{"formula": "Co4FeMn3", "sg": "#25", "xc": "LDA", "density of states N(E) averaged over approximately E_F ± 0.4 eV [states/eV per atom]": 1.382, "electron spin polarization in an energy window around E_F [%]": 11.23, "maximum atom-resolved spin moment [Bohr magnetons]": 1.257}